Computed values

- Rb2MnMoBr6 (space group P2/c): r2SCAN+U+rVV10 formation energy from the elements -1.4 eV atom⁻¹
- Zr3N4 (space group C2/m): DFT (PBE) formation energy from the elements -1.5 eV atom⁻¹
- paramontroseite VO2 (space group Pnma): r2SCAN meta-GGA formation energy from the elements -2.6 eV atom⁻¹; vs experiment: V2O4 (α, P21/c): formation enthalpy = -341.1 kcal/mol (298 K)
- MgV2F6 (space group P2): DFT (PBE) formation energy from the elements -2.8 eV atom⁻¹
- LiVI3 (space group R-3): r2SCAN+rVV10 formation energy from the elements -1.0 eV atom⁻¹
- CeZnSn (space group P-6m2): r2SCAN meta-GGA formation energy from the elements -0.7 eV atom⁻¹
- SmTbMn2O6 (space group Pmc2_1): r2SCAN+U+rVV10 formation energy from the elements -3.0 eV atom⁻¹
- Li2MgSnS4 (space group P4_122): r2SCAN meta-GGA formation energy from the elements -1.2 eV atom⁻¹
- Ta2Fe3Co3 (space group P-4m2): r2SCAN meta-GGA formation energy from the elements -0.1 eV atom⁻¹
- Te2Br (space group Imm2): r2SCAN+rVV10 formation energy from the elements -0.1 eV atom⁻¹; vs experiment: Te2Br (phase not stated): formation enthalpy = -48.22 kJ/mol (298.15 K, e.m.f.)
- TiOCl (space group Pmmn): r2SCAN+U+rVV10 formation energy from the elements -2.7 eV atom⁻¹; vs experiment: formation enthalpy = -761.5 kJ/mol (FeOCl type, 298 K)
- MnV2O6 (space group C2/m): PBE+U formation energy from the elements -2.4 eV atom⁻¹
- Sr(OH)2 (space group Imm2): r2SCAN+rVV10 formation energy from the elements -1.9 eV atom⁻¹; vs experiment: Sr(OH)2 (Pnma): formation enthalpy = -959.4 kJ/mol (298 K)
- BaAl2SiTe6 (space group P1): r2SCAN meta-GGA formation energy from the elements -0.8 eV atom⁻¹
- Tl4CaO3 (space group P3m1): r2SCAN+rVV10 formation energy from the elements -1.3 eV atom⁻¹
- NaVH4 (space group P2_1/m): r2SCAN meta-GGA formation energy from the elements -0.2 eV atom⁻¹